Calculated properties

O_i in amorphous InGaZnO4, at a site where it rests at charge 0 as a peroxide ion, with O bonded to Ga at 1.99 Å, Zn at 2.06 Å, In at 2.30 Å, and O bonded to Zn at 1.99 Å, Zn at 2.20 Å, Fermi level at the conduction band minimum, against ½O2
functional: DFT-r2SCAN
remark: a learned potential made the glass; not checked against measurements, and a related check on crystals missed; a single hole may be bound too weakly; one site in one model
formation energy at charge -1: -0.41 eV

α-quartz SiO2, Au dopant on a Si site, charge -3, atom: Si with 4 O at 1.60 to 1.66 Å and 1 Au at 2.55 Å, 2.6 Å from the defect
functional: r2SCAN ΔSCF
remark: such values missed their lab check; the frozen core may make Si's shifts 10 to 20% too large
ΔE_B(Si 2p) relative to the perfect crystal: -3.46 eV
initial-state Si 2p binding-energy shift with respect to the pristine crystal: -3.10 eV
final-state term of the Si 2p CLS (referenced to the defect-free bulk): -0.36 eV

the reaction Mo(N(CH3)2)4(g) + 7/4 CH3OH(g) → Mo(s) + HN(CH3)2(g) + 7/4 CO(g) + 3/2 N2(g) + 6 CH4(g)
functional: RPBE//rev-vdW-DF2
remark: this method missed its lab check, putting depositions too far uphill
ΔE_el for the reaction: -3.82 eV
Gibbs free energy of reaction at 200 °C and 1 bar partial pressure of each gas: -9.41 eV
Gibbs free energy of reaction at 300 °C and 1 bar partial pressure of each gas: -10.44 eV
Gibbs free energy of reaction at 400 °C and 1 bar partial pressure of each gas: -11.47 eV

CH3CH(CH3)NC(CH3)O* + O* → CH3C(CH3)NC(CH3)O* + OH* on Cu(111)
functional: rev-vdW-DF2
remark: not checked against measurements
reaction energy at infinite separation of the adsorbed species: 0.29 eV

Si(111) surface with each outermost Si atom capped by one H atom, Hf atom (in C9H24HfN3; bonded to 3 N, and to Si of the surface) of the adsorbed product of the step Si-H* + Hf(NEtMe)4 → Si-Hf(NEtMe)3* + HNEtMe, areal coverage of 0.87 per square nanometer
functional: r2SCAN+rVV10
remark: the product may have lower forms
r(Hf-N): 2.01 Å
bond length between adsorbate Hf and surface Si: 2.83 Å
z coordinate relative to the highest non-hydrogen atom of the slab without adsorbate: 3.1 Å

unsupported 2-cation-layer HfO2 (001) slab cleaved from the monoclinic P21/c phase, 26 Å² surface cell, 2 × (one O swapped for 2 F) on each of the top and bottom faces
functional: PBEsol on r2SCAN+rVV10 geometries
remark: not checked against measurements
γ_surf (mean of both faces, relative to the crystal and free HF and H2O at 0 K): -0.91 J/m2
formation energy relative to bulk monoclinic P21/c and gas-phase HF and H2O at 0 K: -748.5 meV per cation
ΔE_rxn per O exchanged for 2 F (clean-slab reference, HF consumed, H2O formed, negative if favored): -2.316 eV
magnitude of the vacuum-level offset between the two faces: 0.00 eV

Ru(dmpd)2 adsorbed on Ru(0001) precovered with 10.1 H per nm², 1.59 nm² cell, dmpd: 2,4-dimethylpentadienyl
functional: r2SCAN+rVV10//rev-vdW-DF2
remark: the same calculation in rev-vdW-DF2 missed its lab check on clean surfaces; the search may have missed a lower arrangement of the layer
adsorbate binding energy (negative = attractive): -1.11 eV
change in E_ads with respect to the pristine surface (positive = less strongly bound): 0.42 eV